Calculated properties

r2SCAN meta-GGA gives Sc4Co3Rh (space group Pmmm) a volume dependence of the magnetic moment, ∂ln m/∂ln V of 1.92 and an incompressibility K of 110 GPa.